{"compound": "TaTi2Sn2Se10", "space_group": "C2/m", "method": "r2SCAN+D3(BJ)", "lattice constant a [Å]": 6.337, "lattice constant b [Å]": 18.72, "lattice constant c [Å]": 6.087, "density [g/cm³]": 5.997, "mean distance to the nearest neighbour [Å]": 2.592, "β of the conventional cell [°]": 90.07}
{"compound": "Y6CSe5", "space_group": "C2/m", "method": "r2SCAN", "energy of formation [eV/atom]": -1.88}
{"compound": "tetragonal Hf2AgCu", "space_group": "P4mm, no. 99", "system": "Ni substituting for Ag, 1 of 8 replaced", "method": "optB88-vdW", "remark": "doubtful: it includes the strain energy of another functional's geometry", "substitution energy [eV]": -0.39}
{"compound": "rhombohedral Ba2AuSi", "space_group": "R3m, no. 160", "method": "r2SCAN", "lattice constant a [Å]": 4.533, "lattice constant c [Å]": 26.72, "density [g/cm³]": 5.235, "mean distance to the nearest neighbour [Å]": 3.001, "shortest distance between two atoms [Å]": 2.617}
{"compound": "monoclinic PdIn(1 0 0) surface", "space_group": "C2/m, no. 12", "system": "6.6 Å thick film", "method": "r2SCAN", "mean distance to the nearest neighbour [Å]": 2.709, "distance between the film's outermost nuclei [Å]": 6.184, "shortest distance between two atoms [Å]": 2.656}
{"compound": "hexagonal LaPt4Zn6", "space_group": "P-6m2, no. 187", "system": "Ag substituting for Zn (11-fold site), 1 of 18 replaced", "method": "r2SCAN", "lattice constant a [Å]": 7.273, "lattice constant c [Å]": 4.094, "mean distance from the doped site to its 11 nearest neighbours [Å]": 2.839, "change in volume per atom [%]": 0.703}
{"compound": "hexagonal Y10In3Te3", "space_group": "P-62m, no. 189", "system": "S substituting for Te, 1 of 6 replaced", "method": "r2SCAN+rVV10", "substitution energy [eV]": -0.37}
{"compound": "monoclinic ordered Mg0.5Cd0.5S0.5Se0.5", "space_group": "Cm, no. 8", "method": "r2SCAN", "calculated widest gap near the Fermi level [eV]": 2.161, "calculated gap between filled and empty levels [eV]": 2.161}
{"compound": "tetragonal ordered Cs0.5K0.5NaTe", "space_group": "P4mm, no. 99", "method": "DD-RSH-CAM", "calculated widest gap near the Fermi level [eV]": 3.283, "calculated gap between filled and empty levels [eV]": 3.283}
{"compound": "MgZnGeSiO6", "space_group": "Cc", "method": "MACE-MPA-0+D3(BJ) (machine-learned potential)", "bulk modulus [GPa]": 69}
{"compound": "orthorhombic ordered Sn0.125Ge0.125Si0.75", "space_group": "Pmm2, no. 25", "method": "r2SCAN", "lattice constant a [Å]": 3.959, "lattice constant b [Å]": 3.960, "lattice constant c [Å]": 11.26}
{"compound": "cubic Tl2ReCl6(1 1 1) surface", "space_group": "Fm-3m, no. 225", "system": "5.6 Å thick film", "method": "PBEsol", "remark": "not the ground state", "net moment [μB/atom]": 0.33}
{"compound": "monoclinic VNbO4(0 0 1) surface", "space_group": "C2/m, no. 12", "system": "12.5 Å thick film", "method": "HISS", "remark": "doubtful: this k-mesh is coarse for a metal", "ionization energy [eV]": 6.48}
{"compound": "trigonal La3RhIn3Si2", "space_group": "P31m, no. 157", "system": "Al substituting for In, 1 of 9 replaced", "method": "r2SCAN+SOC", "remark": "doubtful: it includes the strain energy of another functional's geometry", "substitution energy [eV]": 0.03}
{"compound": "tetragonal SrMgPd2Ga", "space_group": "I-4m2, no. 119", "system": "neutral Pd antisite on the Ga site, 25-atom host supercell, chemical potentials taken from the elemental phases", "method": "OFR2", "remark": "doubtful: it includes the strain energy of another functional's geometry", "defect formation energy [eV]": 0.38}
{"compound": "rhombohedral ordered Hg0.75Zn0.25Se0.5Te0.5(11-20) surface", "space_group": "R3m, no. 160", "system": "6.6 Å thick film", "method": "HISS", "remark": "doubtful: it includes the strain energy of another functional's geometry", "surface energy [J/m2]": 0.17}
{"compound": "MoIr3", "space_group": "P63/mmc", "system": "Pt substituting for Ir, 1 in 18", "method": "WC", "density of states within about 0.4 eV of the Fermi level [states/eV per atom]": 0.674}
{"compound": "hexagonal CoNiGe(10-10) surface", "space_group": "P-62m, no. 189", "system": "22.8 Å thick film", "method": "HSE06", "remark": "doubtful: it includes the strain energy of another functional's geometry", "surface energy [J/m2]": -2.04}
{"compound": "monoclinic ordered Mg0.5Cd0.5Se(0 1 0) surface", "space_group": "Cm, no. 8", "system": "6.4 Å thick film", "method": "HSE06", "electron affinity [eV]": 3.48}
{"compound": "MoRu6", "system": "thin (001)-oriented layer, approximately 12 Å thick, {210} in cubic notation, with nickel replacing the outermost ruthenium", "method": "HISS", "work function [eV]": 4.43}
{"compound": "trigonal Sc2Se3", "space_group": "P-3m1, no. 164", "system": "two-dimensional (2D) nanosheet, 1-layer slab", "method": "PET-OMAD-S+D3(BJ) (machine-learned potential)", "energy of formation [eV/atom]": -1.58}
{"compound": "rhombohedral BaLaTe2(10-10) surface", "space_group": "R-3m, no. 166", "system": "4.0 Å thick film", "method": "PBEsol", "density of states within about 0.2 eV of the Fermi level [states/eV per atom]": 0.991}
{"compound": "Ti2MoGe2Si4", "system": "(001) film, about 13 Å thick (on the ordered crystal's own axes)", "method": "HSE06", "work function [eV]": 3.70}
{"compound": "tetragonal V3Te2", "space_group": "I4/mmm, no. 139", "system": "neutral Te-site vacancy, supercell size: 25 atoms", "method": "SOGGA", "density of states within about 0.4 eV of the Fermi level [states/eV per atom]": 0.782}